Calculations on Ca3Pt4Si2(010) surface (C2/m, monoclinic) (8.5 Å film) with r²SCAN+SOC yield a mean density of states in a window of roughly ±0.2 eV centred on E_F of 0.462 states/eV per atom. With PBEsol, we obtain for ScPd2Cu(100) surface (I4/mmm, tetragonal) (8.0 Å film) (remark: doubtful) a mean density of states in a window of roughly ±0.2 eV centred on E_F of 0.492 states/eV per atom. Calculations on a (100)-oriented surface of vanadium digermanide (VGe2) (I4/mmm, tetragonal) (8.1 Å film) with PBEsol yield a mean density of states in a window of roughly ±0.2 eV centred on E_F of 0.709 states/eV per atom, a near-E_F spin polarization of 12.76 % and a maximum site-projected spin moment of 1.273 μ_B. Calculations on η-Ti3N2(11-20) surface (4.5 Å film) with r²SCAN yield a mean density of states in a window of roughly ±0.2 eV centred on E_F of 0.540 states/eV per atom. Calculations on Co2AlSi(110) surface (P4/mmm, tetragonal) (15.2 Å film) with SCAN+rVV10 yield a mean density of states in a window of roughly ±0.2 eV centred on E_F of 0.524 states/eV per atom. With HISS, we obtain for Co4ZnGa3(11-20) surface (R-3m, rhombohedral) (6.0 Å film) (remark: doubtful: the cells may be in different spin or electronic states, so their differences needn't come from the stated change) a mean density of states in a window of roughly ±0.2 eV centred on E_F of 0.219 states/eV per atom. With r²SCAN+SOC, we obtain for Sc3Au2Cu(101) surface (P4/mmm, tetragonal) (6.3 Å film) a mean density of states in a window of roughly ±0.2 eV centred on E_F of 0.753 states/eV per atom. With MGGAC, we obtain for LaPdCd (P-62m) a mean density of states in a window of roughly ±0.2 eV centred on E_F of 0.683 states/eV per atom. Calculations on the (100) surface of YFe2GeP (I4mm) (7.7 Å film) with HSE06 yield a mean density of states in a window of roughly ±0.2 eV centred on E_F of 0.237 states/eV per atom, a near-E_F spin polarization of 60.44 % and a maximum site-projected spin moment of 2.757 μ_B. With r²SCAN+SOC, we obtain for the (10-10) surface of Sc2Pt3Sn (P-3m1) (11.9 Å film) a mean density of states in a window of roughly ±0.2 eV centred on E_F of 0.446 states/eV per atom. Calculations on the (110) surface of WRu3CoSi5 (P4mm) (4.1 Å film) with SG4 yield a mean density of states in a window of roughly ±0.2 eV centred on E_F of 0.654 states/eV per atom. Calculations on WRu3(100) surface (I4/mmm, tetragonal) (9.5 Å film) with HSE06 yield a mean density of states in a window of roughly ±0.2 eV centred on E_F of 0.661 states/eV per atom.